Simulation summary

InAl3 [P63/mmc] by r2SCAN (remark: doubtful) → electronic density of states near the Fermi level (within about 0.2 eV) 0.360 states/eV per atom
CuAu-type MgIn(1 1 0) slab, 11.6 Å film by PBE → electronic density of states near the Fermi level (within about 0.2 eV) 0.490 states/eV per atom
hcp Pd(0001) slab [P6_3/mmc, No. 194], 9.1 Å film by r2SCAN → electronic density of states near the Fermi level (within about 0.2 eV) 2.047 states/eV per atom
Ti2CoAl3 [P4mm, No. 99] by PBEsol → electronic density of states near the Fermi level (within about 0.2 eV) 0.811 states/eV per atom, shear modulus (VRH average) 45.75 GPa, modulus of elasticity (Hill average) 122.6 GPa, c11 190.9 GPa, c12 84.91 GPa, c13 114.4 GPa
Ni2In3(10-10) slab [P-3m1, No. 164], 3.8 Å film by PBE → electronic density of states near the Fermi level (within about 0.2 eV) 0.889 states/eV per atom
Mg3Sc, (111) film, about 8 Å thick by PBEsol → electronic density of states near the Fermi level (within about 0.2 eV) 1.000 states/eV per atom
Mn2PAs(0 1 0) slab [Pmc2_1, No. 26], 5.9 Å film by AM05 → electronic density of states near the Fermi level (within about 0.2 eV) 0.846 states/eV per atom, near-E_F spin polarization 9.27 %, largest local magnetic moment (spin contribution) 2.874 Bohr magnetons
TiTaO4(1 0 0) slab [I-4m2, No. 119], 5.9 Å film by PBE → electronic density of states near the Fermi level (within about 0.2 eV) 0.408 states/eV per atom, near-E_F spin polarization 34.17 %, largest local magnetic moment (spin contribution) 0.134 Bohr magnetons
Fe2Co, (001) film, about 12 Å thick ({110} on the underlying cubic axes), with Ru for the outermost Fe by PBE → electronic density of states near the Fermi level (within about 0.2 eV) 1.422 states/eV per atom, near-E_F spin polarization -23.76 %, largest local magnetic moment (spin contribution) 2.509 Bohr magnetons
AlTaCSi [R3m, No. 160] by PBEsol → electronic density of states near the Fermi level (within about 0.2 eV) 0.261 states/eV per atom, mean Fermi speed 6.434 10⁵ m/s
CoAl6, (100) film, about 9 Å thick ({310} on the underlying cubic axes), with Fe for the outermost Al by r2SCAN+rVV10 (remark: doubtful) → electronic density of states near the Fermi level (within about 0.2 eV) 0.329 states/eV per atom, near-E_F spin polarization -24.52 %, largest local magnetic moment (spin contribution) 2.229 Bohr magnetons
Ti2CrN3 [I4/mmm], (110) surface, 4.2 Å film by PBE → electronic density of states near the Fermi level (within about 0.2 eV) 0.387 states/eV per atom, near-E_F spin polarization -17.29 %, largest local magnetic moment (spin contribution) 2.221 Bohr magnetons
SnP [I4mm, No. 107] by PW91 → electronic density of states near the Fermi level (within about 0.2 eV) 0.246 states/eV per atom, mean Fermi speed 13.71 10⁵ m/s
SbScSeTe2 [R3m, No. 160] by LDA (remark: doubtful) → electronic density of states near the Fermi level (within about 0.2 eV) 0.020 states/eV per atom
ZrHfN2 [P4/mmm], (110) surface, 11.3 Å film by LDA → electronic density of states near the Fermi level (within about 0.2 eV) 0.308 states/eV per atom
TaSnS4 [P2/m, No. 10], sheet, 2 layers by rev-vdW-DF2 → electronic density of states near the Fermi level (within about 0.2 eV) 0.397 states/eV per atom